Crystal & Case & Functional & C$_{Q}$(⁷⁵As) [MHz] & Site spin magnetisation (Voronoi-cell integration) [electrons] \\
\hline
gallium monoarsenide & Ta$_\text{i}$ center, charge +2, spin 3/2, about Td symmetry, nucleus: As with 4 Ga at 2.45 to 2.46 Å, 6.34 Å from the atom with the most spin, mean of 24 alike & DD-PBE0 on HSE06 geometries & 6.89 & 0.004 \\